Crystal	System	Theory	Remark	Ionization potential [eV]
PbSb2Te4	sheet, two layers, turned 180°, Te over Sb	HSEsol	doubtful: the run may have ended in a false, metastable or unconverged electronic or spin state	5.0
MoSeTe	isolated sheet, 180°-twisted bilayer, Te-on-Mo stacking	HSE06	doubtful	5.9